First-principles data

crystal; case; functional; remark; result
bare (0001) β-Si3N4; "surface Si atom (bonded to 3 N and H; 0.4 Å below the adsorbate-free surface's top heavy atom; one of 2 alike) beside reacted B2H6 (split into B2H5 (on N and Si) and H (on Si)), at a coverage of 0.67/nm²"; r²SCAN on r²SCAN+rVV10 geometries; "the surface is metastable, as it has a lower form; other products may be lower"; "Bader atomic charge q(Si) in the electronic ground state 2.97 e; Q_Bader of Si (final state, incl. core-hole charge) 2.75 e; range of initial-state Si 2p3/2 core-level shifts among like atoms (max − min) 0.14 eV"
bare Si0.5Ge0.5(100) in the p(2×2) buckled-dimer reconstruction; "surface Si atom (bonded to 2 Si and Ge, and to O of the adsorbate; 0.7 Å below the adsorbate-free surface's top heavy atom) beside intact adsorbed EtOH, at a coverage of 0.82/nm²"; r²SCAN on r²SCAN+rVV10 geometries; one random arrangement of the alloy; "Bader atomic charge q(Si) in the electronic ground state 0.26 e; Q_Bader of Si (final state, incl. core-hole charge) -0.43 e"
adsorbate-free Si(111) (2×2) surface with adatoms and rest atoms; "surface Si atom (bonded to 3 Si, and to Cl of the adsorbate; 0.2 Å above the adsorbate-free surface's top heavy atom) beside reacted SiMe3Cl (split into C3H9Si (on Si) and Cl (on Si)), at a coverage of 0.65/nm²"; r²SCAN on r²SCAN+rVV10 geometries; "the real surface's full reconstruction is left out; other products may be lower"; "Bader atomic charge q(Si) in the electronic ground state 0.70 e; Q_Bader of Si (final state, incl. core-hole charge) -0.22 e"
clean m-HfO2(-111); Si atom (bonded to 4 H, and to O of the surface) of intact adsorbed SiH4, at a coverage of 0.76/nm²; r²SCAN on r²SCAN+rVV10 geometries; at best metastable, as a reacted form is lower; "Bader atomic charge q(Si) in the electronic ground state 2.78 e; Q_Bader of Si (final state, incl. core-hole charge) 2.05 e; increase in the adsorbate's Bader electron population with the core hole (an overestimate of the charge transfer) 0.40"
bare InP(110); "Si atom (in Cl5Si2; bonded to 2 Cl and Si, and to P of the surface) of reacted Si2Cl6 (split into Cl5Si2 (on P) and Cl (on In)), coverage 0.68 per nm²"; r²SCAN on r²SCAN+rVV10 geometries; other products may be lower; "Bader atomic charge q(Si) in the electronic ground state 2.04 e; Q_Bader of Si (final state, incl. core-hole charge) 0.68 e; increase in the adsorbate's Bader electron population with the core hole (an overestimate of the charge transfer) 1.04"
F-terminated amorphous SiO2 (4.1 F nm⁻²); "surface Si atom (bonded to 3 O, and to O of the adsorbate; 3.3 Å below the adsorbate-free surface's top heavy atom) beside adsorbed atomic O, at a coverage of 0.69/nm²"; r²SCAN on r²SCAN+rVV10 geometries; "one small patch, and a learned potential made the glass; the surface is metastable, as it has a lower form; a bond of the surface opens"; "Bader atomic charge q(Si) in the electronic ground state 3.22 e; Q_Bader of Si (final state, incl. core-hole charge) 3.46 e"
4H-SiC slab with a bare (11-20) face; Si atom (bonded to 3 C and N) of intact adsorbed SiMe3(NMe2), at a coverage of 0.93/nm²; r²SCAN on r²SCAN+rVV10 geometries; at best metastable, as a reacted form is lower; "Bader atomic charge q(Si) in the electronic ground state 2.81 e; Q_Bader of Si (final state, incl. core-hole charge) 1.89 e; increase in the adsorbate's Bader electron population with the core hole (an overestimate of the charge transfer) 0.16"
Ge(100)-(2×1) slab with one OH at the same end of every dimer in a row and one H at the opposite end; "Si atom (in C4H12NSi; bonded to 2 H and N, and to O of the surface) of the adsorbed product of the step O-H* + SiH2(NEt2)2 → O-SiH2(NEt2)* + HNEt2, at a coverage of 0.78/nm²"; r²SCAN on r²SCAN+rVV10 geometries; the product may have lower forms; "Bader atomic charge q(Si) in the electronic ground state 2.88 e; Q_Bader of Si (final state, incl. core-hole charge) 2.45 e; increase in the adsorbate's Bader electron population with the core hole (an overestimate of the charge transfer) 0.29"